Simulation summary

We ran r²SCAN on YNi2Ga (space group Pmma) and found that its theoretical density is 7.15 g/cm3, its E_hull (compound itself excluded from the hull) is 10 meV atom⁻¹, its cohesive energy (E_coh) is 4.62 eV/atom and its electronic density of states at the Fermi level N(EF) is 0.51 per eV per atom.